According to PBEsol+D3(BJ), SnGeO4 (Cmmm) (-1% biaxial strain in the (001) plane) has a lowest optical phonon at the zone centre (negative if imaginary) of -40.55 cm⁻¹.
At the MACE-MPA-0 (machine-learned potential) level, SnGe₄Si (P2₁) shows a lowest optical phonon at the zone centre (negative if imaginary) of 67.03 cm⁻¹.
According to DFT (LDA), rhombohedral Sb (R-3m) (-1% biaxial strain in the (0001) plane) has a lowest optical phonon at the zone centre (negative if imaginary) of 107.7 cm⁻¹.
According to PBEsol+SOC, CsCl-type LaHg (Pm3̄m) (+3% biaxial strain in the (001) plane) has a lowest optical phonon at the zone centre (negative if imaginary) of 76.26 cm⁻¹.
At the DFT-PBEsol level, In2GaAlO6 (P-6m2) (+2% biaxial strain in the (11-20) plane) shows a lowest optical phonon at the zone centre (negative if imaginary) of 84.36 cm⁻¹, a mean electronic relative permittivity of 4.324 and a long-wavelength refractive index (mean over directions) of 2.079.
According to PET-OMat-S (machine-learned potential), BaPI (Cc) (+2.4% biaxial strain in the (010) plane, other dimensions held) has a lowest optical phonon at the zone centre (negative if imaginary) of 20.31 cm⁻¹.
At the DFT-PBE level, B20 RuSi (at 1.5 GPa) shows a lowest optical phonon at the zone centre (negative if imaginary) of 159.3 cm⁻¹.
According to MACE-MPA-0 (machine-learned potential), HfVCN (R3m) has a lowest optical phonon at the zone centre (negative if imaginary) of 105.5 cm⁻¹.
According to SevenNet-0+D3(BJ) (machine-learned potential), half-Heusler TiNiSn has a lowest optical phonon at the zone centre (negative if imaginary) of 175.4 cm⁻¹.
At the DFT-PBEsol level, InCuO (P4̄2m) shows a lowest optical phonon at the zone centre (negative if imaginary) of -36.26 cm⁻¹.
According to r2SCAN+D3(BJ), rock-salt LiCl (Fm-3m) (-2% biaxial strain in the (001) plane) (remark: doubtful) has a lowest optical phonon at the zone centre (negative if imaginary) of 225.0 cm⁻¹.
According to DFT (LDA), ZnSiO₃ (R32) has a lowest optical phonon at the zone centre (negative if imaginary) of 94.50 cm⁻¹.